the study of a defect (r²SCAN, along one configuration coordinate) predicts that a Hf substitutional on Ta in ordered LiTa0.5Nb0.5O3 (R3, #146) has a defect emission linewidth (FWHM) at T = 300 K of 0.73 eV and a defect Huang-Rhys factor S of 24.6. the study of a defect (r²SCAN, along one configuration coordinate) gives a W substitutional on Ag in tetragonal AgInS2 a defect emission linewidth (FWHM) at T = 300 K of 0.21 eV and a defect Huang-Rhys factor S of 5.3.